Simulation summary

1. zinc-blende AlAs in F-43m, (110) surface, 8.1 Å film: DFT-PBE E_vac − E_VBM 5.4 eV [lab value: AlAs (F-43m): ionisation energy 6 eV]